Calculated properties

A substitutional O impurity (O_Si) in diamond cubic elemental silicon (site fraction 1/54) was studied in DFT-r2SCAN, where its substitution energy equals -0.08 eV.